Calculated properties

Q: What does DFT (r2SCAN) give for the recoil ejection of NH from the surface of rearranged form of amorphous Si3N4 with F and NH (kick along the outward normal to the group NH as a whole, which has 2 N-Si bonds to the surface and whose N lies 0.68 Å below the highest atom, 1.16 nm² cell at 0 K) (remark: a learned potential made the glass)?
A: The mean length of its N-Si bonds to the surface (before the kick) is 1.71 Å, the N-H bond length within the group (before the kick) is 1.01 Å, the total Bader charge of the group (before the kick) is -1.50 e, the Bader charge of the kicked N (before the kick) is -1.98 e and the mean Bader charge of the Si bonded to it (before the kick) is 3.05 e.